1. intermetallic SnMoNi<sub>6</sub> [Pmm2], periodic 1/1 multilayer: DFT-PBEsol N(E) within ~0.4 eV of E<sub>F</sub> 0.835 states/eV per atom
2. cobalt nickel germanide (CoNiGe<sub>4</sub>) [R-3m]: DFT-PBEsol N(E) within ~0.4 eV of E<sub>F</sub> 0.365 states/eV per atom
3. MnSSe [P2/m]: rev-vdW-DF2 N(E) within ~0.4 eV of E<sub>F</sub> 0.514 states/eV per atom, near-E<sub>F</sub> spin polarization -22.05 %, highest spin moment of any atom 2.737 Bohr magnetons
4. ordered NiPdSi<sub>0.5</sub>Ge<sub>1.5</sub> [Pm], periodic 2/2 multilayer: DFT-r2SCAN N(E) within ~0.4 eV of E<sub>F</sub> 0.295 states/eV per atom
5. titanium molybdenum selenide (TiMoSe<sub>4</sub>) [P-6m2]: r²SCAN+rVV10 N(E) within ~0.4 eV of E<sub>F</sub> 0.225 states/eV per atom
6. tantalum carbide [P6<sub>3</sub>mc]: DFT-PBEsol N(E) within ~0.4 eV of E<sub>F</sub> 0.351 states/eV per atom
7. PdPtCd4Zn2 [Pmm2], 1 + 1 superlattice: DFT-PBEsol N(E) within ~0.4 eV of E<sub>F</sub> 0.339 states/eV per atom
8. PdGe [P63/mmc]: DFT-r2SCAN N(E) within ~0.4 eV of E<sub>F</sub> 0.420 states/eV per atom
9. trigonal NbWSeSTe₂ [P3m1, No. 156], 1/1 superlattice: PBE+D3(BJ) (remark: doubtful) N(E) within ~0.4 eV of E<sub>F</sub> 0.465 states/eV per atom
10. ordered SnS<sub>0.75</sub>SeTe<sub>0.25</sub> [P3m1]: r²SCAN+D3(BJ) N(E) within ~0.4 eV of E<sub>F</sub> 0.112 states/eV per atom
11. intermetallic CoNiCu<sub>2</sub> [P4mm]: DFT-PBE N(E) within ~0.4 eV of E<sub>F</sub> 0.845 states/eV per atom, near-E<sub>F</sub> spin polarization -57.40 %, highest spin moment of any atom 1.660 Bohr magnetons
12. Fe2CoNi2 [Cm]: DFT-PBE N(E) within ~0.4 eV of E<sub>F</sub> 1.043 states/eV per atom, near-E<sub>F</sub> spin polarization -57.49 %, highest spin moment of any atom 2.643 Bohr magnetons
13. ordered PdGe<sub>0.5</sub>Si<sub>0.5</sub> [Pmn2<sub>1</sub>]: DFT-r2SCAN N(E) within ~0.4 eV of E<sub>F</sub> 0.265 states/eV per atom
14. ordered TaMo<sub>0.5</sub>W<sub>0.5</sub>N<sub>2</sub> [P-6m2], periodic 1/1 multilayer: rSCAN N(E) within ~0.4 eV of E<sub>F</sub> 0.415 states/eV per atom
15. intermetallic Cu<sub>3</sub>Sn [P6<sub>3</sub>/mmc]: DFT-PBE N(E) within ~0.4 eV of E<sub>F</sub> 0.271 states/eV per atom
16. ReMoSSeTe2 [P3m1], 1 + 1 superlattice: r²SCAN+rVV10 N(E) within ~0.4 eV of E<sub>F</sub> 0.448 states/eV per atom
17. BaCaZrNbO6 [Amm2], 2 + 2 superlattice: DFT-PBEsol N(E) within ~0.4 eV of E<sub>F</sub> 0.138 states/eV per atom
18. HfZrTi2Si2Ge2 [Pm], 2 + 2 superlattice: DFT-PBEsol N(E) within ~0.4 eV of E<sub>F</sub> 0.363 states/eV per atom
19. Ta2SiGe [Pmm2]: PW91+SOC N(E) within ~0.4 eV of E<sub>F</sub> 0.394 states/eV per atom
20. intermetallic TiCuNiAl [P4mm]: DFT (LDA) N(E) within ~0.4 eV of E<sub>F</sub> 0.868 states/eV per atom, highest spin moment of any atom 0.000 Bohr magnetons
21. ordered Mo<sub>0.5</sub>W<sub>0.5</sub>SiC<sub>2</sub> [P3m1], periodic 1/1 multilayer: DFT-PBEsol N(E) within ~0.4 eV of E<sub>F</sub> 0.418 states/eV per atom
22. titanium molybdenum ruthenium nitride (TiMo<sub>2</sub>RuN<sub>2</sub>) [Imm2]: DFT-PBE N(E) within ~0.4 eV of E<sub>F</sub> 0.579 states/eV per atom
23. CoPdBiAs [Pmm2]: WC N(E) within ~0.4 eV of E<sub>F</sub> 0.754 states/eV per atom
24. TlYAuAgO<sub>4</sub> [P-6m2], periodic 2/2 multilayer: DFT-PBEsol (remark: doubtful) N(E) within ~0.4 eV of E<sub>F</sub> 0.109 states/eV per atom